Computed values

We ran B2GP-PLYP-D3(BJ)//ωB97X-D3(BJ) on electron-impact ion-pair formation from gas-phase SnCl$_3$(OAc) yielding SnCl$_3$⁻ and rearranged OAc⁺ (remark: not checked against measurements) and found that its E$_{th}$ (thermochemical, 0 K) is 7.08 eV.
We ran r2SCAN on HSE06 geometries on the Ge$_{\mathrm{Si}}$-Ge$_{\mathrm{Si}}$ complex in alpha-quartz O$_2$Si (P3$_2$21, #154) (charge -1, spin 1/2, about C1 symmetry, nucleus: O with 1 Si at 1.60 Å and 1 Ge at 1.75 Å, 3.31 Å from the atom with the most spin) (remark: this charge is never the stable one; in a test radical the isotropic part was over 25% off the all-electron value) and found that its Fermi contact hyperfine coupling a$_{iso}$ of ¹⁷O is -45.8 MHz and its anisotropic ¹⁷O hyperfine coupling constant b (A∥ = a + 2b) is -2.25 MHz.
When LuOs$_2$Si$_2$ (I4/mmm, #139) (no grain boundaries, completely diffuse surface scattering, orientation average) is calculated with RPBE + a Boltzmann size-effect model (remark: not checked against measurements; its bulk resistivity comes from a calculation that missed its lab check), the line resistivity at 295 K (5 nm CD, aspect ratio 1) is 43.9 μΩ cm, the line resistivity at 295 K (10 nm CD, aspect ratio 1) is 31.7 μΩ cm, the line resistivity at 295 K (20 nm CD, aspect ratio 1) is 25.6 μΩ cm and the line resistivity at 295 K (50 nm CD, aspect ratio 1) is 22.2 μΩ cm.
We ran ωB97M-V/SMD//B3LYP-D4 on Si-N bond scission by aqueous HF in Si(NH$_2$)(OH)$_2$-NHSiH$_3$ (a model cluster for Si3N4) (1 M etchant, 3 more waters treated explicitly, associative channel) (remark: this method missed its lab check; the change with temperature is unreliable; probably overstates the barrier, as another protonated group would leave first; ωB97M-V's Si-N barriers are far below those from measured etch rates) and found that its free energy of activation ΔG$_{act}$ (80 °C, max. rise from reactants or any prior minimum) is 63.2 kJ mol⁻¹ and its log10(k$_{Eyring}$/s⁻¹) per bond at 80 °C with 1 mol/L etchant is 3.5.
When the H2O/2OH defect from one additional water molecule in a-InGaZnO$_4$ (3 K/ps quench) (at a site beside a void where it rests at charge 0 as two hydroxyls, with O bonded to Zn at 1.94 Å, Zn at 2.10 Å, In at 2.24 Å, and O bonded to Zn at 2.13 Å, In at 2.23 Å, In at 2.26 Å, Fermi level at the conduction band minimum, against water vapour) is calculated with HSE (remark: a learned potential made the glass; not checked against measurements, and a related check on crystals missed; without dispersion; one site in one model), the E$_f$ (q = 0) is -0.72 eV.
We ran ωB97M-V//ωB97X-D3(BJ) on the gas-phase oxidative addition Pt(CH3)2(CO)2 + NH3 → PtH(CH3)2(NH2)(CO)2 (remark: this method missed its lab check on transition metals' reaction enthalpies) and found that its heat of reaction ΔH at 298 K is 164.2 kJ mol⁻¹, its Gibbs free energy of reaction at 100 °C and 1 bar is 219.7 kJ mol⁻¹, its Gibbs free energy of reaction at 200 °C and 1 bar is 234.8 kJ mol⁻¹, its Gibbs free energy of reaction at 300 °C and 1 bar is 249.8 kJ mol⁻¹ and its Gibbs free energy of reaction at 400 °C and 1 bar is 264.7 kJ mol⁻¹.
We ran CCSD(T)//ωB97X-D3(BJ) on the reaction P(O)H$_2$(g) + e⁻ → P(O)H⁺(g) + H(g) + 2e⁻ (remark: not checked against measurements) and found that its E$_{th}$ (thermochemical, 0 K) is 12.35 eV.
We ran HSE on a Si dangling bond (backed by two O and one Si) with added OH near the interface of SiO2 on Si(110) (1.4 Å from interface 1 on the amorphous SiO$_2$ side) (remark: one site in one model; shallow levels aren't counted; a lower structure may be missing) and found that its stable charge state throughout the Si band gap is 0.00 e.
We ran r²SCAN on cleavage fracture on (100) planes in In (I4/mmm, #139) (body-centred tetragonal structure, cut between atomic planes 1.61 Å apart) (remark: in r2SCAN the structure is unstable, or nearly so, even before it's strained) and found that its rigid-body separation energy E$_{sep}$ at a crack opening of 0.15 Å is 0.017 J m-2, its rigid-body separation energy E$_{sep}$ at a crack opening of 0.3 Å is 0.059 J m-2, its rigid-body separation energy E$_{sep}$ at a crack opening of 0.45 Å is 0.113 J m-2, its rigid-body separation energy E$_{sep}$ at a crack opening of 0.56 Å is 0.155 J m-2, its rigid-body separation energy E$_{sep}$ at a crack opening of 0.6 Å is 0.171 J m-2 and its rigid-body separation energy E$_{sep}$ at a crack opening of 0.8 Å is 0.247 J m-2.
When aqueous-phase In–O bond scission by OH⁻ in the indium silicate model cluster [In(OH)$_3$-OSi(OH)$_3$]⁻ (3 additional explicit water molecules, 1 M etchant, hydrolysis) is calculated with PBE0-D3(BJ)/SMD//B3LYP-D4 (remark: this method missed its lab check; continuum solvation is poor at so high a charge; the metal has fewer neighbors than in many solids, so may react far more easily than its film; the metal may hold too few waters; ωB97M-V's barriers on metals are below measured ones; forms with a further bridge, which can be much lower, were left out), the free energy of activation ΔG$_{act}$ (25 °C, max. rise from reactants or any prior minimum) is 32.5 kJ mol⁻¹ and the log10(k$_{Eyring}$/s⁻¹) per bond at 25 °C with 1 mol/L etchant is 7.1.
We ran transition-state theory on r2SCAN+rVV10 on the reaction RuCp2 → C10H9Ru* + H* (by C-H scission, and then H2O leaves to the gas, taking the surface's OH with it; RuCp2 = bis(cyclopentadienyl)ruthenium) on Cu$_2$O(100) with 5.6 bridging OH per 100 Å² (model for the native oxide on copper) (1.43 nm² slab cell, gas phase at 10 Pa) (remark: this method missed its lab check on sticking probabilities; a lower path may exist; an upper limit) and found that its common logarithm of the net per-site reaction rate in s⁻¹ at 150 °C, competition from other reactions ignored is -6.4, its common logarithm of the net per-site reaction rate in s⁻¹ at 250 °C, competition from other reactions ignored is -5.2, its common logarithm of the net per-site reaction rate in s⁻¹ at 350 °C, competition from other reactions ignored is -4.3 and its common logarithm of the net per-site reaction rate in s⁻¹ at 450 °C, competition from other reactions ignored is -3.6.
We ran GGA-PBEsol on NTa (P$\bar{6}$m2, #187) (WC structure, under uniaxial compressive stress along [10$\bar{1}$0]) and found that its true compressive stress at 0.8% compression is 4.71 GPa, its true compressive stress at 2% compression is 12.3 GPa, its true compressive stress at 4% compression is 26.0 GPa, its true compressive stress at 6% compression is 40.2 GPa, its true compressive stress at 8% compression is 55.3 GPa and its true compressive stress at 10% compression is 70.2 GPa.
We ran ωB97X-D3(BJ) on the TS of the addition reaction RuOF$_4$(g) + CH$_3$OH(g) → Ru(CH$_3$O)(OH)F$_4$(g) (triplet PES) (remark: spin-contaminated) and found that its absolute frequency of the imaginary mode is 1202 1/cm, its overall charge on the first reactant's atoms by Hirshfeld (stockholder) partitioning is -0.09 e and its sum of atomic spin populations over the first reactant is 1.93.
When cyclo[C(CH3)CH2CH2CH2CH] adsorbed on Ru(0001) is calculated with optB88-vdW//rev-vdW-DF2 (remark: the same calculation in rev-vdW-DF2 missed its lab check on binding energies), the adsorption free energy in the harmonic approximation at 200 °C and 10 Pa is -0.08 eV, the adsorption free energy in the harmonic approximation at 300 °C and 10 Pa is 0.20 eV and the adsorption free energy in the harmonic approximation at 400 °C and 10 Pa is 0.49 eV.
We ran r2SCAN ΔSCF on r2SCAN+rVV10 geometries on a surface Hf atom (bonded to 6 O, and to O of the adsorbate; 1.8 Å below the adsorbate-free surface's top heavy atom; one of 2 alike) beside reacted CO2 (turned into CHO3 (with OH from the slab, on Hf)) on hydroxylated monoclinic HfO$_2$($\bar{1}$11) surface (2.3 terminal OH/nm², 2.3 bridging OH/nm²) (0.76 nm⁻² coverage) (remark: its lab check passed, but had no case like this; other products may be lower; less sure for a transition metal in a compound) and found that its Hf 4f7/2 binding energy shift relative to the substrate peak is 0.12 eV, its initial-state component of the Hf 4f7/2 binding energy shift with respect to the substrate line is 0.01 eV and its final-state component of the Hf 4f7/2 CLS (referenced to the substrate line) is 0.11 eV.
When an H atom (neighbours Zn at 1.63 Å (which has 4 O), Zn at 1.71 Å (4 O); nearest O at 2.42 and 2.54 Å) at interstitial H (charge -1; as H on metal; nearest metals Zn at 1.6 Å, Zn at 1.7 Å, Ga at 2.3 Å, Zn at 2.8 Å and In at 3.1 Å) in amorphous multicomponent oxide with In, Ga and Zn cations in a mole ratio of 1:3:6 is calculated with r²SCAN (remark: such values missed their lab check, which had only other elements; a learned potential made the glass; usually not the lowest form at this charge), the ²H NMR quadrupolar coupling parameter C_Q is 0.071 MHz and the η$_Q$ is 0.13.
When the reaction SiH4(g) → SiH3* + H* (dissociative adsorption) at facing atoms of two dimer rows (bare Si and bare Si) on clean Si(001)-2×1 (2.36 nm² cell) is calculated with rev-vdW-DF2//r2SCAN+rVV10 (remark: not checked against measurements; a state with two lone dangling bonds may have a lower, spin-polarized form), the energy of reaction, from isolated reactants to product is -1.64 eV.
We ran r2SCAN + T-matrix and Boltzmann transport on S on O's site in MgO (Fm-3m) (neutral, 1e20 defects/cm³) (remark: this method missed its lab check) and found that its k$_L$ (T = 300 K, boundary scattering length 20 nm) is 16.0 W m-1 K-1, its k$_L$ (T = 300 K, boundary scattering length 100 nm) is 25.0 W m-1 K-1 and its k$_L$ (T = 300 K, boundary scattering length 1000 nm) is 34.1 W m-1 K-1.
We ran GGA-PBEsol on Mo$_{\mathrm{Rh}}$ in face-centered cubic Rh (remark: this method missed its lab check) and found that its formation energy relative to the unstrained crystal at -1.5% hydrostatic volume strain is 43 meV, its formation energy relative to the unstrained crystal at +1.5% hydrostatic volume strain is -40 meV, its formation energy relative to the unstrained crystal at -2% biaxial strain in the (111) plane is 90 meV, its formation energy relative to the unstrained crystal at +2% biaxial strain in the (111) plane is -75 meV, its change in defect formation energy at -1% strain under uniaxial stress along [100] is 10 meV and its change in defect formation energy at +1% strain under uniaxial stress along [100] is -11 meV.
When Ni dissolved interstitially in a-SiCN:H with 39% H (energetically preferred site of each cell, arithmetic mean over cells) is calculated with DD-PBE0 on r2SCAN geometries (remark: not checked against measurements; the glass is a bond-switching model; this method may prefer other sites; charge or spin leaves the guest in some cells; an electronic state is unsure; inside a band), the (3+/2+) CTL above the VBM is -0.38 eV.
We ran harmonic transition-state theory on RPBE//rev-vdW-DF2 on the elementary step CH$_3$CH(CH$_3$)CH$_3$* → CH$_3$CH(CH$_2$)CH$_3$* + H* at the Al/Ir-terminated (110) surface of IrAl and found that its log10 of the backward rate constant in site⁻¹ s⁻¹ at 300 °C and unit coverages is 7.3 and its log10 γ at 300 °C, γ = reaction probability per gas-surface collision is -12.1.
We ran ωB97X-D3(BJ) on gaseous CuO2 (name: copper dioxide) (remark: a ground state's spin is unsure) and found that its r(Cu-O) (center to ligand) is 1.738 Å and its O–Cu–O angle is 180 °.
We ran LAK + defect scattering theory on Si on Ti's site in Al3Ti (I4/mmm) (D022 structure) (remark: not checked against measurements) and found that its orientationally averaged specific residual resistivity (dilute limit) is 30.0 μΩ cm per at.%.
We ran GGA-PBEsol on Ni substituting for W at the Σ9 (114)[1-10] symmetric tilt grain boundary in bcc W (1 Ni per 0.21 nm² of GB, tension ⊥ GB, 0 K, fixed lateral cell, 34-site bicrystal, min. lateral size 4.5 Å, GB–GB distance 13 Å) (remark: not checked against measurements; usually a few % past an instability) and found that its ideal tensile strength (maximum normal stress) is 31.8 GPa.